DFT results

Within optB88-vdW, MoTaS4 (space group P-3m1) is found to have a ΔH_f of -1.2 eV/atom.

WCoSi (space group P3112) was studied in BLYP, where its ΔH_f equals 0.1 eV/atom.

Within DFT-r2SCAN, enargite-type Cu3PS4 is found to have a ΔH_f of -0.4 eV/atom.

Within rev-vdW-DF2, BaGeH4 (space group P4/nmm) is found to have a ΔH_f of -0.1 eV/atom.

Within DFT (LDA), Pb2OS (space group P-4m2) is found to have a ΔH_f of -0.6 eV/atom.

Within DFT-PBEsol, Ni2NH (space group P-4m2) is found to have a ΔH_f of 0.1 eV/atom.

Within PBE+U, CoScBa3O6 (space group R-3c) is found to have a ΔH_f of -2.9 eV/atom.

PtFe4 (space group I4/mmm) was studied in DFT-r2SCAN (remark: doubtful: it includes the strain energy of another functional's geometry), where its ΔH_f equals -0.1 eV/atom.